Simulation summary

Crystal, Space group, Functional, Result
ScVAu4, P4/mmm, r²SCAN, "unsigned on-site spin magnetic moment (V, w/ SOC) 2.22 μB"
PuVO5, C2/c, r²SCAN, "unsigned on-site spin magnetic moment (Pu, w/ SOC) 2.50 μB; total spin magnetic moment with spin-orbit coupling 2.85 μB per formula unit"
Cr2Am(P2O7)2, P-1, r²SCAN+U, "unsigned on-site spin magnetic moment (Cr, w/ SOC) 2.47 μB; unsigned on-site spin magnetic moment (Am, w/ SOC) 6.24 μB"
Hf2ZrPd3, Cmmm, r²SCAN, "unsigned on-site spin magnetic moment (Zr, w/ SOC) 0.22 μB"
Tl2PuSnSe4, P2/m, r²SCAN+rVV10, "unsigned on-site spin magnetic moment (Pu, w/ SOC) 4.26 μB"
K2Cu2PaSe4, C2/m, r²SCAN+rVV10, "unsigned on-site spin magnetic moment (Pa, w/ SOC) 0.89 μB"
MnRhPt6, P4/mmm, r²SCAN, "unsigned on-site spin magnetic moment (Mn, w/ SOC) 4.09 μB; unsigned on-site spin magnetic moment (Rh, w/ SOC) 0.89 μB"
Zr2TiBi, P4/mmm, r²SCAN, "unsigned on-site spin magnetic moment (Ti, w/ SOC) 1.56 μB"